Computed values

crystal; symmetry; case; method; substitution energy E_sub [eV]
RuCuAl2; No. 123; point defect Si(Al), 1 in 16; GGA-PBEsol; 0.40